crystal, symmetry, case, functional, result
NaBiS₂ (sodium bismuth sulfide), #166, at 3 GPa, DFT-PBEsol, static dielectric constant 32.4
SnSi₁₁, #115, "+3% biaxial strain in the (001) plane, other dimensions held", DFT-PBEsol, ⟨d_NN⟩ 2.427 Å; d_min(Si–first shell) 2.408 Å; first-shell Si bond distance (max.) 2.577 Å